Simulation summary

We ran DFT (PBEsol) on the (110) face of GaP (gallium monophosphide) (film thickness 9.7 Å) and found that its ionization potential is 5.36 eV. Experiment gives the (110) surface of GaP (F-43m) an ionisation energy of 5.98 eV (single crystal, (110) face, 1x1 surface).
When the (11-20) face of wurtzite cadmium(II) telluride (P63mc) (film thickness 6.9 Å) is calculated with HSE06@PBE, the ionization potential is 5.89 eV. Measurements on CdTe (F-43m) find an ionisation energy of 5.72 eV.
When a two-dimensional (2D) nanosheet of WMoTe4 is calculated with DFT (PBE), the ionization potential is 4.74 eV.
We ran DFT (PBE) on the (11-20) face of InAlAsSb (R3m) (film thickness 6.6 Å) and found that its ionization potential is 4.96 eV.
We ran HSE06@PBE on the (001) face of TeO2 (tellurium(IV) oxide) (P43212) (film thickness 5.6 Å) and found that its ionization potential is 6.63 eV.
We ran DFT (PBE) on the (110) face of zincblende tin monocarbide (H-passivated thin film, t = 9.0 Å) and found that its ionization potential is 4.54 eV.
When the (010) face of KYC4 (C2/m) (film thickness 9.7 Å) is calculated with DFT-LDA, the ionization potential is 5.74 eV.
We ran DFT (PBE) on a two-dimensional (2D) nanosheet of As2Se3 (diarsenic triselenide) and found that its ionization potential is 5.16 eV.
We ran DFT-LDA on a two-dimensional (2D) nanosheet of HfSn3S8 and found that its ionization potential is 6.79 eV.
We ran HSEsol on the (11-20) face of CsNaF2 (R-3m) (film thickness 3.8 Å) and found that its ionization potential is 7.21 eV.
We ran DFT (PBE) on the (11-20) face of Zn2SeTe (P3m1) (film thickness 6.2 Å) and found that its ionization potential is 5.61 eV.
We ran WC on the (10-10) face of LaYO3 (lanthanum yttriate) (R32) (film thickness 3.5 Å) and found that its ionization potential is 4.78 eV.